Simulation summary

HSE gives the Nb-Y pair (Nb_{Hf}–Y_{Hf}) in monoclinic HfO2 (space group P2_1/c, No. 14) (charge +1, spin 1/2, about C1 symmetry, nucleus: Hf with 7 O at 2.03 to 2.29 Å, 2.14 Å from the atom with the most spin) (remark: the isotropic part lacks core polarization) a smallest-magnitude principal value of the ¹⁷⁷Hf hyperfine tensor of -16.6 MHz, a ¹⁷⁷Hf principal hyperfine coupling constant (middle by magnitude) of -17.6 MHz and a ¹⁷⁷Hf HFC principal value Aii (greatest in magnitude) of -19.5 MHz.
HSE predicts that an Ag-on-Hf substitution in HfO4Zr (space group Pc, No. 7) (polar orthorhombic phase, Hf and Zr in alternate (001) planes, charge 0, spin 1/2, about C1 symmetry, nucleus: Hf with 8 O at 2.04 to 2.69 Å, 2.69 Å from the atom with the most spin) (remark: hardly checked against measurements for such a metal; the isotropic part lacks core polarization) has a smallest-magnitude principal value of the ¹⁷⁷Hf hyperfine tensor of -8.25 MHz, a ¹⁷⁷Hf principal hyperfine coupling constant (middle by magnitude) of -8.92 MHz and a ¹⁷⁷Hf HFC principal value Aii (greatest in magnitude) of -9.89 MHz.